DFT results

(100) orthorhombic Cd₂OSe surface (Pnma, #62), 15.0 Å thick | DFT-r2SCAN | electron affinity 4.7 eV
monoclinic Hf₇ZrSi₈ (Cm, #8) | PET-MAD-S 1.6 (machine-learned potential) | bulk modulus 139 GPa
(101) tetragonal V₂Ir₃Zn surface (P4/mmm, #123), 10.7 Å thick | optB88-vdW | work function 4.7 eV
orthorhombic ScPoBr (Pmmn, #59), neutral Po(Br), cell size N_atoms = 24 | HSE06+D3(BJ) | calculated widest gap near the Fermi level 0.552 eV | calculated gap between filled and empty levels 0.000 eV
monoclinic In₂Al₅GaTe₂Se₂S₄ (Cm, #8) | TM (remark: doubtful: it includes the strain energy of another functional's geometry) | energy of mixing from In2Al5GaTe4S4 and In2Al5GaSe4S4 in the Cm structure 0.260 meV/atom
orthorhombic Mo₆C₂AsP (Amm2, #38) | DFT-HSE06 | volume 13 Å³/atom
(010) monoclinic Ti₄CuSi₄ surface (C2/m, #12), 5.4 Å thick | DFT-r2SCAN | density of states within about 0.2 eV of the Fermi level 0.953 states/eV per atom
(112̄0) delafossite ScAgO₂ surface (R3̄m, #166), 9.6 Å thick | DFT-PBEsol | surface energy 1.1 J/m2
NbMo5PtAg (Pmm2), neutral Mo vacancy (site 3 of 3), 32-atom cell, from the pure elements | r²SCAN+rVV10+SOC (remark: doubtful: it includes the strain energy of another functional's geometry) | formation energy 2.0 eV
orthorhombic Sr₃V₂O₅H₂ (Immm, #71) | DFT-PBEsol (remark: not the ground state) | formation energy -2.2 eV/atom
BaMgAg2In (I-4m2), (100) surface, 6.8 Å film | HISS | calculated band gap 0.0 eV
triclinic Ca₃RhZn₃ (P1̄, #2), Al(Zn) (3-fold site), 1 in every 12 substituted | r²SCAN+SOC | density of states within about 0.4 eV of the Fermi level 0.578 states/eV per atom
Hf6ZrTi2 (P6/mmm), (10-10) surface, 4.2 Å film | DFT-HSE06 | work function 3.5 eV
(110) cubic HfRhCuAl surface (F4̄3m, #216), 8.8 Å thick | DFT-r2SCAN | work function 4.1 eV
(110) tetragonal CaAgF₄ surface (I4₁/a, #88), 8.1 Å thick | DFT-PBEsol (remark: doubtful: the cells may differ in a second way, such as a distortion that only some of them made, so their differences needn't come from the stated change) | calculated smallest direct gap 0.419 eV
(110) monoclinic RbAg₃Te₂ surface (C2/m, #12), 4.3 Å thick | rev-vdW-DF2 | calculated band gap 1.8 eV
rhombohedral Mg₂Sc₂Ag₃ (R3̄m, #166) | OFR2 | calculated band gap 0.0 eV
(010) orthorhombic InAl₂AsSb₂ surface (Imm2, #44), 6.5 Å thick | DFT-PBEsol | electron affinity 5.0 eV
hexagonal SrAs₂O₆ (P6₃/mcm, #193) | DFT-HSE06 | calculated smallest direct gap 5.970 eV
cubic V₆AlSn (Pm3̄, #200), Ge(Al), 1 in every 4 substituted | PET-OMat-S (machine-learned potential) | substitution energy -0.7 eV
rhombohedral Mg₄IrCu₂ (R3̄m, #166) | DFT-r2SCAN | formation energy -0.2 eV/atom
α-PbO2-type GeO2 (Pbcn), Bi substituting for Ge, 1 in 8 | DFT-PBEsol | calculated widest gap near the Fermi level 0.928 eV | calculated gap between filled and empty levels 0.000 eV [observed: undoped GeO2 (amorphous): optical gap 5.6 eV (absorption edge, fused glass)]
monoclinic Zr₄Fe₂Pt₂SbAs₃ (C2, #5) | DFT-r2SCAN | volume 19 Å³/atom
Sn2S3Te (P1), Se substituting for Te (site 1 of 2), 1 in 4 | DFT (LDA) | density of states within about 0.4 eV of the Fermi level 0.146 states/eV per atom